First-principles data

DD-r2SCAN run on diamond cubic Si (No. 227), As on a lattice site next to a Si self-interstitial, total magnetization (μB): 0 for q = +1, 1 for q = 0 (remark: it has rearranged away from the named sites; one vibration describes it poorly; such barriers missed their lab check, and real ones can be far lower) finished: activation barrier for capture of an electron at charge +1, Marcus model = 0.25 eV, classical barrier to hole trapping by the defect in charge state 0, from configuration-coordinate curves = 0.00 eV, Marcus barrier for hole capture in charge state 0 = 0.00 eV
HISS run on zinc-blende GaAs, Zr-on-Ga substitution, total magnetization (μB): 0 for q = +1, 1 for q = 0 (remark: such barriers missed their lab check, and real ones can be far lower) finished: activation barrier for capture of an electron at charge +1, Marcus model = 0.61 eV, Marcus barrier for hole capture in charge state 0 = 2.41 eV
DD-r2SCAN run on 2H-MoS2 (No. 194), interstitial H atom, total magnetization (μB): 1 for q = 0, 0 for q = -1 (remark: such barriers missed their lab check, and real ones can be far lower) finished: activation barrier for capture of an electron at charge 0, Marcus model = 0.06 eV
HSE06 run on wurtzite GaN (P63mc), interstitial Ta, net spin 0 μB at charge +5 and 1 μB at charge +4 (remark: the same atoms are lower as another defect; an unsure charge correction; such barriers missed their lab check, and real ones can be far lower) finished: activation barrier for capture of an electron at charge +5, Marcus model = 1.08 eV, classical barrier to hole trapping by the defect in charge state +4, from configuration-coordinate curves = 0.00 eV, Marcus barrier for hole capture in charge state +4 = 0.00 eV
DD-r2SCAN run on 4H-SiC, P-on-Si substitution next to a C vacancy, quasi-cubic (k) C and Si sites, total magnetic moment 1 μ_B for q = +2 and 0 μ_B for q = +1, metastable configuration for q = +1 (remark: such barriers missed their lab check, and real ones can be far lower) finished: activation barrier for capture of an electron at charge +2, Marcus model = 1.92 eV, classical barrier to hole trapping by the defect in charge state +1, from configuration-coordinate curves = 0.28 eV, Marcus barrier for hole capture in charge state +1 = 0.27 eV
DD-r2SCAN run on C (Fd-3m), Al on C's site next to a vacancy of C, net spin 0 μB at charge +1 and 1 μB at charge 0 (remark: such barriers missed their lab check, and real ones can be far lower) finished: Marcus barrier for hole capture in charge state 0 = 0.51 eV
HISS run on β-Si3N4, B-on-Si substitution next to a N vacancy, 3-fold Si-coordinated N site, mean distance 1.73 Å, total magnetic moment 1 μB for q = +1 and 0 μB for q = 0 (remark: one charge is never the lowest (negative U); such barriers missed their lab check, and real ones can be far lower) finished: activation barrier for capture of an electron at charge +1, Marcus model = 1.88 eV, classical barrier to hole trapping by the defect in charge state 0, from configuration-coordinate curves = 0.02 eV, Marcus barrier for hole capture in charge state 0 = 0.02 eV
HSE06 run on monoclinic HfO2 (P21/c), In on Hf's site next to Lu on Hf's site, net spin 0 μB at charge 0 and 1 μB at charge -1 (remark: one charge is never the lowest (negative U); the carrier changes its orbital on the way; one vibration describes it poorly; the host also self-traps holes; from an extrapolated curve; such barriers missed their lab check, and real ones can be far lower) finished: Marcus barrier for hole capture in charge state -1 = 0.22 eV
HSE06 run on β-Ga2O3 (No. 12), Hf-on-Ga substitution next to a Ga vacancy, on Ga bonded to 4 O at 1.84 Å on average and Ga bonded to 4 O at 1.84 Å on average, magnetization 1 μB per cell at charge -1 and 0 μB per cell at charge -2, not the lowest-energy form at charge -2 (remark: it has rearranged away from the named sites; one charge is never the lowest (negative U); the carrier changes its orbital on the way; the host also self-traps holes; such barriers missed their lab check, and real ones can be far lower) finished: Marcus barrier for hole capture in charge state -2 = 0.18 eV
r2SCAN run on wurtzite AlN (P63mc), interstitial N, net spin 2 μB at charge +1 and 1 μB at charge 0 (remark: such barriers missed their lab check, and real ones can be far lower) finished: activation barrier for capture of an electron at charge +1, Marcus model = 0.84 eV, classical barrier to hole trapping by the defect in charge state 0, from configuration-coordinate curves = 0.07 eV, Marcus barrier for hole capture in charge state 0 = 0.05 eV